Compound  System  Theory  Remark  Arrhenius desorption energy E_des of the gaseous product, T = 250 °C [eV]  Decadic logarithm of the rate constant for release of the gaseous product from the surface in s⁻¹ at 250 °C
amorphous SiO2 with 4.1 OH per nm²  reaction O-H* + SiH3Cl → O-SiH3* + HCl, 1.45 nm² cell, gas at 10 Pa  transition-state theory on ωB97M-V//r2SCAN+rVV10  not checked against measurements; one patch of a glass that a learned potential made; the reference surface relaxed to a lower form; the slab has a lower form  0.28  12.5